Within r²SCAN+U, rhodium vanadate (No. 63) (element: Li) is found to have a max. Li insertion strain (fully filled) of 2.3 %, an average lithium insertion voltage of 2.34 V and a gravimetric capacity when filled with Li of 119 mAh/g.
Ca2 Mo1 O4 (No. 12) (element: Li) was studied in r²SCAN+U, where its max. Li insertion strain (fully filled) equals 2.4 %, its average lithium insertion voltage equals 1.70 V and its gravimetric capacity when filled with Li equals 108 mAh/g.